{"formula": "Dy3TaO7", "sg": "C2221", "xc": "r2SCAN meta-GGA", "powder d_eff [pm/V]": 0.15, "d_max for E(2ω) ∥ E(ω) [pm/V]": 0.21, "Miller's delta [pm/V]": 0.005}